Calculated properties

| Formula | Space group | experimental value | Method | Formation energy per atom [eV atom⁻¹] |
|---|---|---|---|---|
| USbAs | P4/nmm | - | r2SCAN | -0.78 |
| Cu3Au2Al2 intermetallic | C2/m | - | r2SCAN | -0.21 |
| C11H9N5O | P2_1 | - | r²SCAN+rVV10 | -0.06 |
| Cu2Zn3 intermetallic | Imma | Cu2Zn3 (phase not stated): formation enthalpy = -16 kcal/mol (298 K) | r2SCAN | -0.05 |
| RbKAgF6 (rubidium potassium silver fluoride) | Cm | - | r2SCAN | -2.01 |
| MnPd3Ag intermetallic | P2_1/m | - | r2SCAN | -0.26 |
| Co3NbP4O16 | Pm | - | r²SCAN+U | -2.21 |
| Ag5Br2Cl5 | P-1 | - | r²SCAN+rVV10 | -0.57 |